At the DD-r2SCAN level, an arsenic-on-oxygen substitution (As_O) in quartz (silica) (P3₂21, no. 154) (net spin 0 μB at charge +3 and 1 μB at charge +2) (remark: it has rearranged away from the named sites; a lower electronic state was found; an unsure charge correction; one vibration describes it poorly; a lower state was found; such values missed their lab check) shows a S (q = +3, from the q = +2 geometry) of 52, a 1D effective phonon energy ħΩ, charge +3, +3/+2 CCD of 31 meV, a S (q = +2, from the q = +3 geometry) of 110, a 1D effective phonon energy ħΩ, charge +2, +3/+2 CCD of 19 meV, an emission linewidth at 0 K for electron capture by the +3 charge state of 0.61 eV and a spectral width of the emission at T = 0 K (h⁺ capture, initial q = +2) of 0.53 eV.